neodymium ruthenate (space group Fd-3m) / DFT (r2SCAN) / electron DOS mass m_de 1.2 m_e / effective density of states at the conduction band edge at room temperature 3.5e+19 cm^-3 / separation between the lowest conduction band and the next one of the same spin 0.21 eV / m_h 4.8 m_e / density of states effective mass of holes 3.8 m_e / VB effective density of states at room temperature 1.9e+20 cm^-3
AsBi2Te3Y6 (space group C2/m) / r2SCAN+rVV10 / 450 nm reflectance 33 % / 550 nm reflectance 30 % / 633 nm reflectance 27 % / 650 nm reflectance 26 %
CTi2Zn2 (space group R-3m) / DFT (r2SCAN) (remark: metallic, and in good metals electrons carry most of the heat) / bulk modulus divided by modulus of rigidity 3.07 / longitudinal sound velocity 5.37 km/s / transverse elastic wave velocity v_t 2.56 km/s / average speed of sound 2.88 km/s / T_Debye 356 K / theoretical minimum κ_L 1.0 W m⁻¹ K⁻¹
Ti2I3Br3 (space group Pm) / hybrid DFT (HSE06) / magnitude of the largest Ti magnetic moment within atomic spheres 0.80 μB
Ir2RuTi3 (space group P4/mmm) / DFT (r2SCAN) / ε′(633 nm) 19 / imaginary part of the dielectric function at 633 nm 25
CaMoO6Sb (space group C2/c) / r2SCAN+U / incompressibility 104 GPa
AgHf2Pt9 (space group P4/mmm) / DFT (r2SCAN) / 450 nm reflectance 61 % / 550 nm reflectance 62 % / 633 nm reflectance 60 % / 650 nm reflectance 59 %
BiMnS2Br (space group C2/m) / DFT (r2SCAN) / EFG V_zz (Bi) -31.0 ×10²¹ V/m² / asymmetry parameter of the electric field gradient at Bi 0.22 / abs(C_Q) for Bi 316 MHz / highest NQR transition frequency for Bi 52.5 MHz / EFG V_zz (Br) -11.4 ×10²¹ V/m² / asymmetry parameter of the electric field gradient at Br 0.18
InLa2Zn (space group Fm-3m) / DFT (r2SCAN) (remark: metallic, and in good metals electrons carry most of the heat) / bulk modulus divided by modulus of rigidity 2.40 / longitudinal sound velocity 3.41 km/s / transverse elastic wave velocity v_t 1.76 km/s / average speed of sound 1.97 km/s / T_Debye 191 K / theoretical minimum κ_L 0.41 W m⁻¹ K⁻¹
Al2Mg3 (space group Cmmm) / DFT (r2SCAN) / DOS at E_F 0.40 per eV per atom
BaCaF6Zn (space group Imma) / DFT (r2SCAN) / energy above the ground-state hull 61 meV atom⁻¹ / crystal binding energy relative to isolated atoms 4.84 eV/atom / density 4.49 g cm⁻³
La3Na4ScTe8 (space group R-3m) / r2SCAN+rVV10 / energy above the ground-state hull 21 meV atom⁻¹ / crystal binding energy relative to isolated atoms 4.16 eV/atom / density 4.98 g cm⁻³ / formation energy E_f calculated with spin–orbit coupling (SOC) -1.559 eV/atom